Relaxed structures from a DFT study of Zr on Co's site at the basal ⟨a⟩ edge dislocation in Co (P63/mmc)

They can include metastable forms and reference structures, such as a clean host or a free molecule. Learned potentials proposed many of the starting structures, and made any amorphous part.

The defect in the perfect supercell (Co255Zr, net moment 418.6 μB), relaxed in RPBE with the first 22 atoms held:
256
Lattice="20.1267 0 0 10.0633 16.312 0 0 0 8.7151" pbc="T T T"
Co 8.805 6.117 0.726
Co 11.321 6.117 0.726
Co 18.869 10.195 0.726
Co 21.385 10.195 0.726
Co 10.063 0 1.453
Co 10.063 4.078 1.453
Co 20.127 12.234 1.453
Co 10.063 2.039 2.905
Co 10.063 6.117 2.905
Co 20.127 10.195 2.905
Co 20.126 14.273 2.905
Co 8.805 6.117 5.084
Co 11.321 6.117 5.084
Co 18.869 10.195 5.084
Co 21.385 10.195 5.084
Co 10.063 0 5.81
Co 10.063 4.078 5.81
Co 20.127 12.234 5.81
Co 10.063 2.039 7.263
Co 10.063 6.117 7.263
Co 20.127 10.195 7.263
Co 20.126 14.273 7.263
Co 6.303 2.043 0.725
Co 8.81 2.041 0.725
Co 11.318 2.041 0.725
Co 13.825 2.043 0.725
Co 3.8 2.051 0.727
Co 16.328 2.051 0.728
Co 18.809 2.144 0.705
Co 21.444 2.143 0.707
Co 3.779 6.127 0.726
Co 6.292 6.119 0.727
Co 13.835 6.119 0.727
Co 16.348 6.127 0.727
Co 18.866 6.126 0.73
Co 21.388 6.126 0.73
Co 6.285 10.185 0.726
Co 8.803 10.187 0.73
Co 11.324 10.186 0.731
Co 13.842 10.185 0.727
Co 16.355 10.194 0.727
Co 23.898 10.194 0.727
Co 8.747 14.168 0.706
Co 11.382 14.17 0.706
Co 13.864 14.261 0.727
Co 16.366 14.27 0.725
Co 18.873 14.271 0.725
Co 21.382 14.271 0.725
Co 23.888 14.27 0.725
Co 26.391 14.261 0.727
Co 2.628 0 1.447
Co 17.497 -0.001 1.447
Zr -0.001 0.001 1.464
Co 5.069 0 1.45
Co 7.563 0 1.452
Co 12.562 0 1.452
Co 15.056 0 1.45
Co 2.533 4.107 1.465
Co 5.04 4.085 1.454
Co 7.551 4.079 1.453
Co 12.573 4.08 1.453
Co 15.083 4.085 1.454
Co 17.591 4.106 1.465
Co 20.125 4.087 1.458
Co 5.03 8.156 1.455
Co 7.545 8.152 1.454
Co 10.061 8.151 1.454
Co 12.578 8.151 1.454
Co 15.093 8.156 1.456
Co 17.609 8.16 1.454
Co 20.125 8.16 1.453
Co 22.642 8.16 1.453
Co 10.062 12.225 1.458
Co 12.596 12.206 1.465
Co 15.104 12.227 1.454
Co 17.615 12.233 1.452
Co 22.637 12.233 1.452
Co 25.147 12.226 1.454
Co 27.655 12.206 1.465
Co 2.492 2.019 2.899
Co 5.033 2.043 2.904
Co 7.551 2.04 2.905
Co 12.577 2.04 2.904
Co 15.095 2.043 2.904
Co 17.635 2.019 2.899
Co 5.031 6.116 2.907
Co 7.548 6.115 2.906
Co 12.579 6.115 2.907
Co 15.095 6.117 2.907
Co 17.609 6.133 2.911
Co 20.127 6.126 2.913
Co 22.645 6.133 2.91
Co 7.546 10.18 2.91
Co 10.064 10.187 2.913
Co 12.581 10.18 2.911
Co 15.095 10.197 2.907
Co 17.611 10.198 2.906
Co 22.642 10.197 2.906
Co 25.159 10.196 2.907
Co 12.556 14.293 2.898
Co 15.096 14.27 2.904
Co 17.614 14.272 2.904
Co 22.641 14.272 2.904
Co 25.159 14.27 2.904
Co 27.699 14.293 2.898
Co 20.127 2.14 2.984
Co 10.064 14.172 2.983
Co 3.8 0 3.636
Co 6.303 0 3.631
Co 8.808 0 3.632
Co 11.316 0 3.631
Co 13.822 0 3.631
Co 16.324 0 3.636
Co 3.776 4.075 3.632
Co 6.291 4.078 3.631
Co 8.805 4.078 3.631
Co 11.319 4.078 3.631
Co 13.833 4.078 3.632
Co 16.348 4.075 3.632
Co 18.851 4.105 3.645
Co 21.399 4.105 3.645
Co 6.286 8.15 3.632
Co 8.803 8.151 3.633
Co 11.32 8.151 3.633
Co 13.837 8.151 3.633
Co 16.349 8.162 3.633
Co 18.867 8.161 3.633
Co 21.383 8.16 3.632
Co 23.901 8.162 3.632
Co 8.788 12.208 3.645
Co 11.336 12.207 3.645
Co 13.84 12.237 3.632
Co 16.355 12.234 3.631
Co 18.869 12.234 3.631
Co 21.382 12.234 3.631
Co 23.896 12.234 3.631
Co 26.411 12.236 3.631
Co 1.306 -0.001 3.732
Co 18.818 0 3.731
Co 3.778 2.045 5.078
Co 6.295 2.04 5.082
Co 8.808 2.04 5.083
Co 11.319 2.04 5.082
Co 13.832 2.039 5.082
Co 16.349 2.044 5.078
Co 18.864 2.051 5.121
Co 21.39 2.052 5.121
Co 3.776 6.121 5.083
Co 6.291 6.116 5.084
Co 13.836 6.116 5.085
Co 16.351 6.121 5.084
Co 18.869 6.127 5.094
Co 21.384 6.126 5.094
Co 6.288 10.192 5.083
Co 8.807 10.186 5.094
Co 11.321 10.186 5.095
Co 13.84 10.192 5.084
Co 16.354 10.197 5.085
Co 23.9 10.197 5.084
Co 8.801 14.262 5.121
Co 11.328 14.261 5.121
Co 13.842 14.268 5.078
Co 16.359 14.273 5.082
Co 18.872 14.272 5.083
Co 21.383 14.272 5.082
Co 23.896 14.273 5.082
Co 26.413 14.268 5.078
Co -0.001 0 5.83
Co 2.551 0 5.822
Co 5.051 0 5.809
Co 7.557 0 5.809
Co 12.569 0 5.808
Co 15.074 0 5.809
Co 17.574 0 5.821
Co 2.523 4.092 5.813
Co 5.034 4.08 5.81
Co 7.548 4.078 5.809
Co 12.576 4.078 5.809
Co 15.09 4.08 5.81
Co 17.601 4.092 5.813
Co 20.125 4.083 5.814
Co 10.062 8.148 5.81
Co 5.03 8.156 5.81
Co 7.544 8.151 5.81
Co 12.579 8.151 5.81
Co 15.093 8.156 5.811
Co 17.608 8.161 5.81
Co 20.125 8.164 5.81
Co 22.643 8.161 5.81
Co 7.538 12.22 5.813
Co 10.062 12.229 5.814
Co 12.587 12.22 5.814
Co 15.098 12.233 5.81
Co 17.613 12.234 5.809
Co 22.639 12.234 5.809
Co 25.153 12.232 5.809
Co 5.044 2.045 7.26
Co 7.554 2.041 7.261
Co 12.573 2.041 7.26
Co 15.083 2.045 7.26
Co 20.127 2.023 7.314
Co 2.54 2.053 7.263
Co 17.588 2.053 7.263
Co 5.035 6.119 7.261
Co 7.549 6.116 7.263
Co 12.578 6.115 7.263
Co 15.092 6.119 7.262
Co 17.605 6.13 7.266
Co 20.127 6.135 7.269
Co 22.649 6.13 7.266
Co 7.542 10.183 7.266
Co 10.064 10.178 7.269
Co 12.586 10.183 7.266
Co 15.098 10.194 7.262
Co 17.612 10.197 7.263
Co 22.642 10.197 7.262
Co 25.155 10.194 7.261
Co 10.064 14.29 7.313
Co 12.603 14.26 7.263
Co 15.107 14.268 7.26
Co 17.618 14.271 7.261
Co 22.637 14.271 7.26
Co 25.147 14.268 7.26
Co 27.652 14.26 7.263
Co 1.328 0.001 7.924
Co 18.797 0 7.923
Co 3.812 0 7.987
Co 6.308 0 7.985
Co 8.809 0 7.988
Co 11.315 0 7.988
Co 13.817 0 7.985
Co 16.312 0 7.987
Co 3.777 4.088 7.993
Co 6.292 4.08 7.988
Co 8.805 4.079 7.988
Co 11.318 4.079 7.988
Co 13.832 4.081 7.988
Co 16.346 4.088 7.993
Co 18.865 4.108 7.977
Co 21.386 4.107 7.977
Co 6.286 8.151 7.989
Co 8.803 8.151 7.989
Co 11.321 8.15 7.989
Co 13.837 8.151 7.99
Co 16.35 8.161 7.99
Co 18.866 8.161 7.989
Co 21.384 8.161 7.989
Co 23.901 8.161 7.989
Co 8.801 12.205 7.976
Co 11.322 12.205 7.977
Co 13.84 12.224 7.993
Co 16.356 12.232 7.988
Co 18.87 12.233 7.988
Co 21.382 12.233 7.988
Co 23.895 12.232 7.988
Co 26.41 12.224 7.993
